Calculated properties

Q: What does r²SCAN give for Mg migration by the interstitial mechanism in W2C [P-31m]?
A: The Bader charge on Mg at the saddle point is 1.53 e, the μ(Mg) at the transition state is 0 Bohr magnetons, the transition-state relaxation volume is 15.8 Å^3, the d_min(Mg-C) at the TS is 2.20 Å and the d_min(Mg-W) at the TS is 2.35 Å.

Task: estimate the r²SCAN result for migration of the Mg interstitial in TiB₂ [P6/mmm, hexagonal].
Answer: Bader charge on Mg at the saddle point 1.48 e, μ(Mg) at the transition state 0 Bohr magnetons, transition-state relaxation volume 18.5 Å^3, d_min(Mg-Ti) at the TS 2.03 Å and d_min(Mg-B) at the TS 2.05 Å

Task: estimate the r²SCAN result for a F_{O}-Mg_{Ti} pair in rutile (TiO₂) (charge -1, atom: Mg with 1 F at 2.01 Å and 5 O at 2.02 to 2.04 Å, part of the defect).
Answer: net Bader charge on Mg in the ground state 1.69 e

Task: estimate the r2SCAN on r2SCAN+rVV10 geometries result for a surface Mg atom (bonded to 5 O, and to Cl of the adsorbate; 0.1 Å above the adsorbate-free surface's top heavy atom) beside the adsorbed product of the step TiCl4 → TiCl3* + Cl* on bare MgO(100) (coverage 0.71 per nm²) (remark: the product may have lower forms).
Answer: net Bader charge of the magnesium atom in the ground state 1.69 e and Bader atomic charge q(Mg) in the core-hole final state, hole charge counted 2.27 e